DFT results

free pair of neutral phosphorus and iodine atoms, lowest electronic state found, head-on collision, by centre-of-mass energy by scalar-relativistic PBE0 (remark: not checked against measurements) => classical turning point at 1 eV 1.870 angstrom, classical turning point at 3 eV 1.790 angstrom, classical turning point at 10 eV 1.623 angstrom, classical turning point at 30 eV 1.401 angstrom, classical turning point at 100 eV 1.097 angstrom, classical turning point at 300 eV 0.820 angstrom